Crystal, Symmetry, Case, Theory, Remark, Result, experimental value
In2AlScO6, "R3, No. 146", -, r²SCAN0, -, calculated electronic band gap 5.50 eV, -
ZrHf2S4TeSe, "Cm, No. 8", -, vdW-DF-C09, -, formation enthalpy -1.60 eV per atom, -
HfSnSe4, P-3m1, "V substituting for Sn, 1 in 4", PBE+D3(BJ), doubtful, total spin moment per cell 0.965 μB, -
wurtzite AlSb, "P63mc, No. 186", "(10-10) face, film thickness 11.4 Å", HSE06@PBE, -, calculated electronic band gap 1.60 eV, "bulk AlSb (phase not stated): band gap 1.6 eV (indirect, conduction minimum near X)"